{"compound": "NbVN2", "space_group": "P-6", "method": "DFT (LDA)", "remark": "doubtful: it includes the strain energy of another functional's geometry", "ΔEf [eV per atom]": -1.75}
{"compound": "MgZn4S4Se", "space_group": "Imm2", "method": "DFT-r2SCAN", "ΔEf [eV per atom]": -1.09}